First-principles data

Task: estimate the DFT-HSE06 result for Na3Li2ReO6 (space group C2/m).
Answer: calculated smallest direct gap 3.76 eV, calculated electronic band gap E_g with SOC included 3.60 eV and calculated smallest direct gap including spin–orbit coupling (SOC) 3.67 eV

Task: estimate the DFT-HSE06 result for Ce1 Cs1 Ge1 Se4 (space group P2_1).
Answer: calculated smallest direct gap 2.63 eV

Task: estimate the DFT-HSE06 result for Pa1 S4 U1 (space group I4_1/amd).
Answer: calculated smallest direct gap 1.21 eV

Q: What does DFT-HSE06 give for Br3 Eu1 Tl1 (space group Cmcm)?
A: The calculated smallest direct gap is 2.62 eV.

Q: What does DFT-HSE06 give for Al1 Lu1 O3 (space group P6_3/mmc)?
A: The calculated smallest direct gap is 5.68 eV and the calculated electronic band gap E_g with SOC included is 5.23 eV.

Task: estimate the DFT-HSE06 result for Cl6 K1 Pu1 Sr1 (space group P-31c).
Answer: calculated smallest direct gap 3.71 eV

Q: What does DFT-HSE06 give for C12H10B2N2O2 (space group P2_1/c)?
A: The calculated smallest direct gap is 4.09 eV and the calculated electronic band gap E_g with SOC included is 4.09 eV.

Q: What does DFT-HSE06 give for C16H10AuN6NaS6 (space group P21/c)?
A: The calculated smallest direct gap is 2.17 eV, the calculated electronic band gap E_g with SOC included is 2.16 eV and the calculated smallest direct gap including spin–orbit coupling (SOC) is 2.16 eV.

Task: estimate the DFT-HSE06 result for FrTl4F5 (space group C2/m).
Answer: calculated smallest direct gap 4.07 eV, calculated electronic band gap E_g with SOC included 3.87 eV and calculated smallest direct gap including spin–orbit coupling (SOC) 3.90 eV

Task: estimate the DFT-HSE06 result for Br6 In1 Li2 Y1 (space group R3).
Answer: calculated smallest direct gap 4.02 eV and calculated electronic band gap E_g with SOC included 3.89 eV

Q: What does DFT-HSE06 give for Cs1 Li2 Se4 Ta1 (space group Ama2)?
A: The calculated smallest direct gap is 3.12 eV, the calculated electronic band gap E_g with SOC included is 3.00 eV and the calculated smallest direct gap including spin–orbit coupling (SOC) is 3.09 eV.

Task: estimate the DFT-HSE06 result for Ag1 O2 Y1 (space group R-3m).
Answer: calculated smallest direct gap 4.36 eV and calculated electronic band gap E_g with SOC included 3.80 eV

Task: estimate the DFT-HSE06 result for CoS (space group C2/m).
Answer: calculated smallest direct gap 1.41 eV

Task: estimate the r2SCAN+U+rVV10 result for roubaultite (Cu2U3O8(CO3)2(OH)2·4H2O).
Answer: calculated smallest direct gap 2.30 eV and calculated electronic band gap E_g with SOC included 1.95 eV

Task: estimate the DFT-HSE06 result for Pb2 Sb2 Sr1 (space group R-3m).
Answer: calculated smallest direct gap 0.12 eV, calculated electronic band gap E_g with SOC included 0.16 eV and calculated smallest direct gap including spin–orbit coupling (SOC) 0.20 eV

Q: What does DFT-HSE06 give for F10 Hg1 Pb4 (space group R-3m)?
A: The calculated smallest direct gap is 4.03 eV, the calculated electronic band gap E_g with SOC included is 3.70 eV and the calculated smallest direct gap including spin–orbit coupling (SOC) is 3.99 eV.

Task: estimate the DFT-HSE06 result for Ge1 O24 P6 Ta3 (space group R3).
Answer: calculated smallest direct gap 0.73 eV

Task: estimate the DFT-HSE06 result for Ag1 O6 V2 (space group C2/c).
Answer: calculated smallest direct gap 1.87 eV

Task: estimate the DFT-HSE06 result for Cl1 I1 Tl2 (space group R3m).
Answer: calculated smallest direct gap 2.88 eV, calculated electronic band gap E_g with SOC included 2.37 eV and calculated smallest direct gap including spin–orbit coupling (SOC) 2.55 eV

Q: What does DFT-HSE06 give for Cs2PdIrO6 (space group P-3m1)?
A: The calculated smallest direct gap is 2.15 eV.

Task: estimate the DFT-HSE06 result for Li3SmDy2S6 (space group C2/m) (remark: 4f levels left out).
Answer: calculated smallest direct gap 3.29 eV

Q: What does DFT-HSE06 give for Cr1 Cu6 O8 (space group Pm-3)?
A: The calculated smallest direct gap is 2.51 eV.

Task: estimate the DFT-HSE06 result for YbClF (space group P4/nmm).
Answer: calculated smallest direct gap 3.25 eV, calculated electronic band gap E_g with SOC included 2.61 eV and calculated smallest direct gap including spin–orbit coupling (SOC) 2.61 eV

Task: estimate the DFT-HSE06 result for Al2 Mg1 Se3 Te1 (space group P1).
Answer: calculated smallest direct gap 3.25 eV, calculated electronic band gap E_g with SOC included 3.12 eV and calculated smallest direct gap including spin–orbit coupling (SOC) 3.12 eV

Q: What does DFT-HSE06 give for F4 K2 Pb1 (space group Pbam)?
A: The calculated smallest direct gap is 5.77 eV, the calculated electronic band gap E_g with SOC included is 4.78 eV and the calculated smallest direct gap including spin–orbit coupling (SOC) is 5.46 eV.

Q: What does DFT-HSE06 give for Li8 S1 Sb2 (space group Immm)?
A: The calculated smallest direct gap is 1.19 eV, the calculated electronic band gap E_g with SOC included is 1.10 eV and the calculated smallest direct gap including spin–orbit coupling (SOC) is 1.15 eV.

Task: estimate the DFT-r2SCAN result for O6 Pb2 Te1 (space group P-31c).
Answer: calculated smallest direct gap 1.93 eV and calculated electronic band gap E_g with SOC included 1.47 eV

Task: estimate the DFT-HSE06 result for Cl8 Fe2 Rh1 (space group Cm).
Answer: calculated smallest direct gap 1.39 eV

Q: What does DFT-HSE06 give for BaCu2V2O8 (space group I-42d)?
A: The calculated smallest direct gap is 3.62 eV.

Task: estimate the DFT-HSE06 result for Au1 Sr1 Te3 Y1 (space group Pnma).
Answer: calculated smallest direct gap 1.27 eV, calculated electronic band gap E_g with SOC included 1.12 eV and calculated smallest direct gap including spin–orbit coupling (SOC) 1.13 eV

Task: estimate the r2SCAN+U result for Br6 Hg1 Tl2 U1 (space group P1).
Answer: calculated smallest direct gap 1.69 eV and calculated electronic band gap E_g with SOC included 1.55 eV

Q: What does r2SCAN+U+rVV10 give for Cl8 Cs1 Rb1 V2 (space group R-3)?
A: The calculated smallest direct gap is 2.31 eV.